DFT results

zinc lead oxide (ZnPbO3) in R32 | AM05 | electronic density of states near the Fermi level (within about 0.2 eV) 0.249 states/eV per atom
PbCuO2 in Cmmm, on the lattice of CaCuO2 | N12 | electronic density of states near the Fermi level (within about 0.2 eV) 0.319 states/eV per atom
Cu-Ga compound Cu8Ga in I4/mmm | AM05 | electronic density of states near the Fermi level (within about 0.2 eV) 0.326 states/eV per atom
tantalum manganese aluminum boride (TaMn2AlB4) in Pmmm | LDA | electronic density of states near the Fermi level (within about 0.2 eV) 0.563 states/eV per atom | spin polarisation of the electronic states near the Fermi level 37.09 % | largest single-site spin moment (m_max) 0.812 Bohr magnetons
Pd-Ni-In compound Pd2Ni3In2 in C2/m, +1.5% shear strain between [100] and [010] | r²SCAN+SOC | electronic density of states near the Fermi level (within about 0.2 eV) 0.677 states/eV per atom
Mo-Ru compound MoRu3 in Pmm2, -1% uniaxial strain along [010] | r²SCAN | electronic density of states near the Fermi level (within about 0.2 eV) 0.870 states/eV per atom | mean Fermi velocity ⟨v_F⟩ 4.699 10⁵ m/s | energy difference ΔE with respect to the unstrained lattice 2.454 meV per atom | σ_uniaxial (tensile > 0) -5.362 GPa
AgSnSb in P3m1, +0.5% biaxial strain in the (0001) plane | HSE12s | electronic density of states near the Fermi level (within about 0.2 eV) 0.365 states/eV per atom | mean Fermi velocity ⟨v_F⟩ 8.944 10⁵ m/s
Ti in R-3m | vdW-DF-C09 | electronic density of states near the Fermi level (within about 0.2 eV) 1.251 states/eV per atom | mean Fermi velocity ⟨v_F⟩ 2.702 10⁵ m/s
half-Heusler MgCuSb in F-43m, +1.5% biaxial strain in the (001) plane | GGA-PBEsol | electronic density of states near the Fermi level (within about 0.2 eV) 0.150 states/eV per atom | energy difference ΔE with respect to the unstrained lattice 3.193 meV per atom | avg. in-plane stress (+ = tension) 1.755 GPa
ε1-Cu3Ge in Pmmn, +1% biaxial strain in the (001) plane | r²SCAN | electronic density of states near the Fermi level (within about 0.2 eV) 0.258 states/eV per atom | energy difference ΔE with respect to the unstrained lattice 1.091 meV per atom | avg. in-plane stress (+ = tension) 1.814 GPa
hafnium nickel silicide (HfNiSi2) in Pmn2_1, on the lattice of NiPtSi2 | LDA | electronic density of states near the Fermi level (within about 0.2 eV) 0.304 states/eV per atom
barium iron rhodium oxide (BaFeRhO6) in P312, at 1.5 GPa | GGA-PBEsol (remark: doubtful) | electronic density of states near the Fermi level (within about 0.2 eV) 0.246 states/eV per atom | spin polarisation of the electronic states near the Fermi level 44.70 % | shear modulus (VRH average) 38.60 GPa | modulus of elasticity (Hill average) 103.3 GPa | elastic stiffness c11 214.7 GPa | elastic stiffness c12 124.1 GPa
manganese zinc germanide (Mn3ZnGe2) in P6/mmm | HSE03 | electronic density of states near the Fermi level (within about 0.2 eV) 0.346 states/eV per atom | spin polarisation of the electronic states near the Fermi level -15.67 % | largest single-site spin moment (m_max) 3.117 Bohr magnetons
Ag2CuIn in P3m1, at 16 GPa | LDA (remark: doubtful) | electronic density of states near the Fermi level (within about 0.2 eV) 0.252 states/eV per atom | mean Fermi velocity ⟨v_F⟩ 10.82 10⁵ m/s
Al2InNSb2 in Cm | LDA | electronic density of states near the Fermi level (within about 0.2 eV) 0.215 states/eV per atom
Cd4SSe2Te in I-4m2 | LDA | electronic density of states near the Fermi level (within about 0.2 eV) 0.354 states/eV per atom
uranium gold carbide (UAuC2) in P4/nmm | r²SCAN | electronic density of states near the Fermi level (within about 0.2 eV) 0.953 states/eV per atom | spin polarisation of the electronic states near the Fermi level 63.59 % | largest single-site spin moment (m_max) 1.768 Bohr magnetons
W-Au compound WAu4 in I4/m, +2% uniaxial strain along [100] | GGA-PBEsol (remark: doubtful: the average over energy may be far from the value at the Fermi level itself, and can even change the other way) | electronic density of states near the Fermi level (within about 0.2 eV) 0.972 states/eV per atom
Cu2Ge2SSe3 in Cmmm | PBEsol+D3(BJ) | electronic density of states near the Fermi level (within about 0.2 eV) 0.507 states/eV per atom
Ag-In-Sn compound Ag2In3Sn in C2/m | AM05 | electronic density of states near the Fermi level (within about 0.2 eV) 0.422 states/eV per atom
CCrFe2Sn in P4/mmm, +2% biaxial strain in the (001) plane | r²SCAN+SOC | electronic density of states near the Fermi level (within about 0.2 eV) 0.716 states/eV per atom | largest single-site spin moment (m_max) 1.853 Bohr magnetons | maximum on-site orbital magnetic moment (absolute value) 0.035 Bohr magnetons
Fe-Co-Al-Ga compound Fe2CoAl2Ga2 in Fmmm, -4.5% biaxial strain in the (001) plane | r²SCAN | electronic density of states near the Fermi level (within about 0.2 eV) 0.382 states/eV per atom | energy difference ΔE with respect to the unstrained lattice 72.28 meV per atom | avg. in-plane stress (+ = tension) -22.00 GPa
Mn2Ge in P63/mmc, +0.75% biaxial strain in the (0001) plane | GGA-PBEsol | electronic density of states near the Fermi level (within about 0.2 eV) 0.948 states/eV per atom | spin polarisation of the electronic states near the Fermi level -18.12 % | largest single-site spin moment (m_max) 2.252 Bohr magnetons | magnetocrystalline anisotropy energy (MAE, easy axis positive) 0.168 meV per atom | magneto-crystalline anisotropy energy (MAE) per volume (positive values favour an easy axis) 2.181 MJ/m³ | orbital magnetic moment of the most magnetic element 0.030 Bohr magnetons
In2S2Te in Immm | LDA | electronic density of states near the Fermi level (within about 0.2 eV) 0.325 states/eV per atom